Calculated properties

crystal, system, functional, closest C(ads)–Rh(surf) contact [Å], longest intra-adsorbate C-C bond length [Å]
"1,5-cyclooctadiene (cod) on Rh(100)", "cod: 1,5-cyclooctadiene", rev-vdW-DF2, 2.12, 1.54